Pd₈SbSe₂(100) surface (C2/m) (13.9-Å-thick slab) was studied in PBEsol, where its work function φ equals 4.8 eV.
Within PBEsol, the (100) surface of ScAlGe (Cmcm) (5.9 Å film) is found to have a work function φ of 3.9 eV.
Within rVV10, a freestanding sheet of MoReS₃Te (Pm) (1-layer slab) (remark: doubtful) is found to have a work function φ of 4.1 eV.
Within PBEsol, Nb₄VMn₅(101) surface (P4/mmm) (8.8-Å-thick slab) is found to have a work function φ of 3.9 eV.